Calculated properties

Calculations on an O atom (bonded to 2 In and 1 Ga; 2.87 Å from the defect) at an O vacancy (charge +2; the missing O was bonded to 2 Ga and 2 Zn; nearest metals Ga at 2.1 Å, Zn at 2.2 Å, Zn at 2.3 Å, Ga at 2.3 Å and In at 3.4 Å) in a-InGaZnO4 cooled at a rate of 3 × 10¹² K/s with r2SCAN (remark: not checked against measurements; a learned potential made the glass; without the cell's charged background, about 0.2 eV higher per unit of positive charge; with the core hole its sign may differ) yield an initial-state O 1s binding-energy shift (relative to its element's mean in the defect-free film) of 0.10 eV and an initial-state O 1s binding-energy shift (relative to the same atom without the defect) of 0.18 eV. With r2SCAN, we obtain for an O atom (bonded to 3 Ga and 1 Zn; 2.80 Å from the defect) at an O vacancy (charge +2; the missing O was bonded to 1 Ga and 2 Zn; nearest metals Ga at 2.3 Å, Zn at 2.9 Å, Ga at 2.9 Å, Zn at 2.9 Å and Ga at 3.3 Å) in non-crystalline Ga-Zn oxide of metal composition Ga:Zn = 5:1 (remark: not checked against measurements; a learned potential made the glass; without the cell's charged background, about 0.2 eV higher per unit of positive charge; with the core hole its sign may differ) an initial-state O 1s binding-energy shift (relative to its element's mean in the defect-free film) of 0.15 eV and an initial-state O 1s binding-energy shift (relative to the same atom without the defect) of 0.24 eV. Calculations on an O atom (bonded to 1 In and 3 Zn; 3.39 Å from the defect) at an O vacancy holding one H (charge -1; as H on metal; the missing O was bonded to 1 Ga and 2 Zn; nearest metals Zn at 1.6 Å, Zn at 1.7 Å, Zn at 2.1 Å, Zn at 2.2 Å and Zn at 3.3 Å) in amorphous In-Ga-Zn oxide (In:Ga:Zn = 1:1:4) with r2SCAN (remark: not checked against measurements; a learned potential made the glass; it may ionize in a larger cell; metals trap two of the electrons, and in HSE06 such forms are almost never as stable as charge +1; includes a lasting rearrangement of the glass; without the cell's charged background, about 0.2 eV higher per unit of positive charge; with the core hole its sign may differ) yield an initial-state O 1s binding-energy shift (relative to its element's mean in the defect-free film) of -0.02 eV and an initial-state O 1s binding-energy shift (relative to the same atom without the defect) of -0.13 eV. With r2SCAN, we obtain for an O atom (neighbours Ga at 1.90 Å (which has 3 O), Zn at 1.94 Å (4 O), In at 2.13 Å (5 O); 1.94 Å from the defect) at an O vacancy (charge 0; the missing O was bonded to 2 In, 1 Ga and 1 Zn; nearest metals Ga at 1.6 Å, In at 1.7 Å, Zn at 2.1 Å, In at 2.5 Å and In at 3.5 Å) in amorphous multicomponent oxide with In, Ga and Zn cations in a mole ratio of 2:3:1 (remark: not checked against measurements; a learned potential made the glass; with the core hole its sign may differ) an initial-state O 1s binding-energy shift (relative to its element's mean in the defect-free film) of 0.05 eV and an initial-state O 1s binding-energy shift (relative to the same atom without the defect) of 0.51 eV.